Y2FeGaO6 (P2_1/c), gap: HSE06, wavelength: 256, period: 103, width: 31, height: 155 by r2SCAN+U with the gap of HSE06, with independent particles => thin-film refractive index (n) at λ = 256 nm 2.46, film k at 256 nm 0.47